Computed values

tetragonal ordered Sn₀.₇₅Ge₀.₂₅O₂ [P4̄m2, No. 115] by DFT (r2SCAN) (remark: without LO-TO splitting) → highest Γ-point phonon frequency 791 cm⁻¹
trigonal In₂CuAgNi₂ [P3m1, No. 156], -3% biaxial strain parallel to (112̄0), zero out-of-plane strain by SevenNet-l3i5 (machine-learned potential) (remark: without LO-TO splitting) → highest Γ-point phonon frequency 217 cm⁻¹